[DFT-HSE06] CaCoSb2, slab model of the (101) surface, ~8 Å thick, indexed on the ordered crystal's axes, outermost Sb replaced by Sn: calculated band-gap energy = 0.00 eV
[DFT-HSE06] LaAu in Pnma, orthorhombic: calculated band-gap energy = 0.00 eV
[HSEsol] SrTcO3, slab model of the (110) surface, ~10 Å thick, indexed on the ordered crystal's axes, outermost O replaced by S: calculated band-gap energy = 1.25 eV
[r²SCAN+SOC] Rh2ZnPdBi8 in I4/mmm: calculated band-gap energy = 0.00 eV
[HSE12s+SOC] BaCaZnP2(100) slab in Cmc21, orthorhombic, film thickness 4.2 Å: calculated band-gap energy = 1.44 eV
[DFT-HSE06] GaAlNAs(100) slab in Pmn21, orthorhombic, film thickness 5.2 Å: calculated band-gap energy = 1.60 eV
[HISS] Hf2Zr2GaSi in C2, monoclinic: calculated band-gap energy = 0.00 eV
[r²SCAN+D3(BJ)-ATM] GaAl2As2Sb(010) slab in Imm2, orthorhombic, film thickness 6.2 Å: calculated band-gap energy = 0.19 eV
[MS1] InGaTe3(100) slab in C2, monoclinic, film thickness 6.4 Å: calculated band-gap energy = 0.77 eV
[DFT-HSE06] L12 TaIr3(311) slab, film thickness 5.9 Å: calculated band-gap energy = 0.00 eV
[DFT-r2SCAN] MoWPt4Ni3 in Cm: calculated band-gap energy = 0.00 eV
[DFT-PBEsol] NpB12 in Fm-3m, (001) surface, 11.1 Å film: calculated band-gap energy = 0.00 eV
[DFT-r2SCAN] In3P2As in Cc, (010) surface, 6.3 Å film: calculated band-gap energy = 0.90 eV
[DFT-HSE06] Zr2Si(100) slab in I4/mmm, tetragonal, film thickness 9.7 Å: calculated band-gap energy = 0.00 eV [measured: bulk Zr2Si (tetragonal, I4/mcm): band gap 0 eV (metallic, no gap)]
[HSE12] KFeMo2O8(10-10) slab in P-3m1, trigonal, film thickness 9.8 Å: calculated band-gap energy = 2.68 eV
[DFT-HSE06] V2GaC in P63/mmc, (11-20) surface, 4.4 Å film: calculated band-gap energy = 0.00 eV
[MS0] WGe2 in P6222, hexagonal: calculated band-gap energy = 0.00 eV
[DFT-HSE06] CsH2N, slab model of the (110) surface, ~10 Å thick, indexed on the ordered crystal's axes, outermost H replaced by Li: calculated band-gap energy = 0.67 eV
[DFT-HSE06] GaSi3Sn4Bi4 in Cm, monoclinic: calculated band-gap energy = 0.00 eV
[HISS] MgNbRuAl(110) slab in F-43m, cubic, film thickness 8.8 Å: calculated band-gap energy = 0.00 eV
[DFT-HSE06] K2NaCrH6(110) slab in Fm-3m, cubic, film thickness 11.4 Å: calculated band-gap energy = 3.90 eV
[DFT (LDA)] TiVGe in P4/nmm, (101) surface, 9.5 Å film: calculated band-gap energy = 0.00 eV
[DFT-HSE06] Zr3CoNi2Al3 in P-62m, hexagonal: calculated band-gap energy = 0.00 eV
[DFT (LDA)] LaMn6Sn4Ge2 in P6/mmm, hexagonal: calculated band-gap energy = 0.00 eV